With r²SCAN, we obtain for SrSnTeO<sub>6</sub> in #149 a lattice thermal conductivity along the a axis at 300 K from the Boltzmann transport equation with r2SCAN of 9.95 W/(m·K), a phonon thermal conductivity along b at 300 K from r²SCAN Boltzmann transport calculations of 9.95 W/(m·K), a phonon thermal conductivity along the c axis at 300 K from r2SCAN Boltzmann transport calculations of 4.36 W/(m·K), a phonon mean free path at 50% cumulative lattice thermal conductivity at 300 K (BTE, r2SCAN) of 36.5 nm, a lattice contribution to the thermal conductivity at 300 K (directional average, single isotope per element, r2SCAN + BTE) of 8.21 W/(m·K) and a 4ph scattering rate Γ<sub>4ph</sub> normalised by the total rate for heat-carrying modes at 300 K (BTE with r2SCAN force constants) of 5.1 %.
Calculations on La<sub>2</sub>MgO<sub>4</sub> in #57 with r²SCAN yield a magnetic moment of 0.00 μB/atom.
Calculations on BaZn3O4 in Cmcm with r²SCAN yield a magnetic moment of 0.00 μB/atom.
With r²SCAN, we obtain for Sc<sub>5</sub>Ti<sub>3</sub>N<sub>8</sub> in #166 a phonon-limited resistivity at 300 K along the most conductive direction (r2SCAN, with any spin-orbit correction) of 15.57 μΩ-cm.
Calculations on Cs<sub>2</sub>Ga<sub>2</sub>O(AsO<sub>4</sub>)<sub>2</sub> in #2 with r²SCAN yield a mean atomic volume of 18.2 A^3/atom.
Calculations on La2HfO5 in Pnma with Boltzmann equation in r2SCAN yield a fractional contribution of intermode tunnelling to κ<sub>ph</sub> at T = 300 K from the phonon Boltzmann equation in r2SCAN of 7.83 %, a r2SCAN Boltzmann-transport lattice thermal conductivity anisotropy (highest/lowest direction) at 300 K of 2.32, a κ<sub>lat</sub> along the lowest-conductivity axis (T = 300 K, r²SCAN) of 3.70 W/(m·K), a mean phonon Γ/ω at 300 K (r2SCAN BTE) of 2.36 % and a directionally averaged lattice thermal conductivity κ<sub>L</sub> at 300 K from the r2SCAN phonon BTE of 5.40 W/(m·K).
Calculations on CsCl-type LiAg in Pm-3m with r²SCAN yield a G-modulus of 13 GPa and an elastic modulus (E) of 36 GPa.
Calculations on ZrBe<sub>4</sub>C<sub>3</sub> in #166 with r²SCAN yield a B<sub>0</sub> of 212 GPa.
Calculations on LiMgAlF6 in P312 with r²SCAN yield a calculated E<sub>gap</sub> of 8.91 eV.
Calculations on Cs2CuNbTe4 in Fddd with r²SCAN yield a B<sub>0</sub> of 14 GPa.
Calculations on KMgAsO<sub>4</sub> in #173 with r²SCAN yield a B<sub>0</sub> of 38 GPa.
With r2SCAN+rVV10, we obtain for a Sn<sub>3</sub>SbAs<sub>2</sub>(1 1 2) slab in #139 a surface energy γ of 0.57 J m-2.
With Boltzmann equation in PET-MAD, on a structure that the potential relaxed and DFT didn't, we obtain for lithium yttrium tetrafluoride in #140 (temperature: 300) an average phonon thermal conductivity at 300 K from Boltzmann transport with an ML potential of 3.56 W/(m·K), a highest principal lattice thermal conductivity at 300 K from the Peierls–Boltzmann equation with a machine-learned force field of 4.12 W/(m·K), a κ<sub>L</sub> along the lowest-κ direction at 300 K (MLIP, BTE) of 2.45 W/(m·K), an anisotropy factor κ<sub>lat</sub>(max)/κ<sub>lat</sub>(min) at T = 300 K from the BTE with MLIP force constants of 1.69, an average lattice thermal conductivity without isotope scattering at 300 K from the Boltzmann transport equation with a machine-learned interatomic potential of 3.57 W/(m·K) and a mean frequency-normalised phonon linewidth at 300 K from MLIP-based Boltzmann transport of 7.10 %. When LiYF4 (I41/a) is measured, the thermal conductivity is 6 W/(m K) (laser rod material).
With r2SCAN+U, we obtain for NiCo<sub>2</sub>(AsO<sub>4</sub>)<sub>2</sub> in #64 an E<sub>f</sub> of -1.43 eV per atom.
Calculations on CaTaSi<sub>4</sub>C<sub>2</sub>N<sub>5</sub> in #36 with r²SCAN yield a mass density of 4.91 g cm⁻³, an energy relative to competing phases of 106 meV atom⁻¹ and an energy of cohesion of 6.24 eV per atom.
With r2SCAN+rVV10, we obtain for SnGeSeS in #11 a mean atomic volume of 24.2 A^3/atom.
Calculations on an YAlTeO<sub>6</sub>(20-21) slab in #149 with r²SCAN (remark: may be polar) yield a surface energy γ of 1.61 J m-2.
Calculations on KBeAlAsP in #44 (temperature: 300) with Boltzmann equation in PET-MAD, on a structure that the potential relaxed and DFT didn't yield an average phonon thermal conductivity at 300 K from Boltzmann transport with an ML potential of 4.18 W/(m·K), a highest principal lattice thermal conductivity at 300 K from the Peierls–Boltzmann equation with a machine-learned force field of 5.82 W/(m·K), a κ<sub>L</sub> along the lowest-κ direction at 300 K (MLIP, BTE) of 1.59 W/(m·K), an anisotropy factor κ<sub>lat</sub>(max)/κ<sub>lat</sub>(min) at T = 300 K from the BTE with MLIP force constants of 3.66, an average lattice thermal conductivity without isotope scattering at 300 K from the Boltzmann transport equation with a machine-learned interatomic potential of 4.20 W/(m·K) and a mean frequency-normalised phonon linewidth at 300 K from MLIP-based Boltzmann transport of 2.42 %.
With r²SCAN, we obtain for LiMgGa<sub>10</sub>O<sub>16</sub> in #20 an E<sub>f</sub> of -2.13 eV per atom.
Calculations on Ti2TaO2N3 in Cmcm with r²SCAN yield a magnetic moment of 0.00 μB/atom.
Calculations on delafossite silver iron oxide in #166 (temperature: 300) with Boltzmann equation in r2SCAN+U (remark: without scattering by spins) yield a Tr(κ<sub>ph</sub>)/3 at 300 K from the phonon Boltzmann equation at the r2SCAN+U level of 20.59 W/(m·K), a smallest eigenvalue of the κ<sub>lat</sub> tensor (r2SCAN+U, T = 300 K) of 17.34 W/(m·K) and a r2SCAN+U anisotropy ratio (max/min) of the lattice thermal conductivity at 300 K of 1.6.
With r²SCAN, we obtain for Li<sub>3</sub>Al<sub>4</sub>AsS<sub>6</sub> in #146 (temperature: 300) a phonon thermal conductivity along the c axis at 300 K from r2SCAN Boltzmann transport calculations of 19.08 W/(m·K).
With r²SCAN, we obtain for a L21 Fe<sub>2</sub>TaGa(1 1 0) slab a WF of 4.72 eV.
Calculations on Ca3Al4 in Immm with r²SCAN yield a mean atomic volume of 25.3 A^3/atom.